Computed values

[RPBE] H2CdO2, substitutional phosphorus on the oxygen site (PO) in a sheet, P doping level: 7.14%: total magnetic moment per cell = 1 μB, highest spin magnetic moment among all atomic sites = 0.252 μB
[PBE+D3(BJ)] ordered MoS1.25Se0.75 (space group No. 156), substitutional tungsten on the molybdenum site (WMo) (site 1 of 4), 1/12 substitution: energy of substitution = 0.26 eV
[DFT-PBEsol] FeCo2Pt (space group Pmmm): electronic density of states near the Fermi level (within about 0.2 eV) = 0.989 states/eV per atom, mean Fermi velocity ⟨vF⟩ = 2.973 10⁵ m/s, DOS spin polarization near EF = -54.40 %, highest spin magnetic moment among all atomic sites = 2.655 μB
[DFT (LDA)] HfTiTaN3 (space group P3m1), (11-20) surface, 4.6 Å film: electronic density of states near the Fermi level (within about 0.2 eV) = 0.575 states/eV per atom
[hybrid DFT (HSE06)] TiCrN2 (space group P4/mmm), (110) surface, 6.2 Å film (remark: doubtful: this k-mesh is coarse for a metal): work function = 3.30 eV
[MACE-MPA-0 (machine-learned potential)] ordered Hf0.5Ti0.5Si2 (space group No. 22): formation energy per atom = -0.49 eV/atom
[DFT-PBEsol] ordered GeSe0.5Te0.5 (space group No. 8), neutral selenium-on-tellurium antisite defect (SeTe) (site 1 of 3), vs. pure elements, 36 atoms/cell: formation energy E_f = -0.32 eV
[MACE-MPA-0 (machine-learned potential)] Li2TaNbN4 (space group No. 12): average volume per atom = 10.7 A^3/atom
[DFT (LDA)] YPtZn (space group No. 107), substitutional copper on the zinc site (CuZn), Cu doping level: 20%: electronic density of states near the Fermi level (within about 0.4 eV) = 0.390 states/eV per atom
[DFT-PBEsol] In2VPO8 (space group No. 38): ρ_calc = 4.725 g/cm3, mean nearest-neighbour (NN) spacing = 1.705 Å, unit-cell parameter a = 6.739 Å, b = 5.541 Å, lattice parameter c = 8.275 Å, average distance d_avg from V to the 4 nearest atoms = 1.709 Å
[DFT-PBE] cesium silver antimony chloride double perovskite: calculated bandgap energy = 1.23 eV
[PET-OMAD-S (machine-learned potential)] Zn4SnGeSi2N8 (space group No. 1): formation energy per atom = -0.54 eV/atom